Calculated properties

With r2SCAN+rVV10, we obtain for a substrate-free TiO2 film (tetragonal rutile, P42/mnm) with (110) orientation and 6 layers of cations (2×1 cell with bare faces: 1 Si substituted for Ti, 38 Å² cell, dopant layer = outermost cation layer) (remark: this method missed its lab check) a segregation energy from the film's middle (negative if favorable) of -0.117 eV per Si.
With r2SCAN on r2SCAN+rVV10 geometries, we obtain for a free-standing (-111) film of 6 cation layers cut from monoclinic (P21/c) ZrO2 (2×1 cell, bare, doped with 1 Si for Zr per 89 Å² cell, dopants in the second cation layer) (remark: the same calculation in r2SCAN+rVV10 missed its lab check) a segregation energy from the film's middle (negative if favorable) of -0.103 eV per Si.
With PBEsol on r2SCAN+rVV10 geometries, we obtain for a substrate-free GeO2 film (tetragonal rutile, P42/mnm) with (110) orientation and 6 layers of cations (2×1 cell with bare faces: 1 Si substituted for Ge, 36 Å² cell, dopant layer = outermost cation layer) (remark: the same calculation in r2SCAN+rVV10 missed its lab check) a segregation energy from the film's middle (negative if favorable) of 0.208 eV per Si.